Calculated properties

According to r²SCAN, Ti6TaPd9 (Fmmm) (metal: Li) has a reductive stability limit versus lithium metal of 0.20 V and a Li capacity of the first reduction step of 15 mAh/g.